Al2InP3 [P3m1]
functional: GFN1-xTB (tight binding)
volume: 23.1 Å³/atom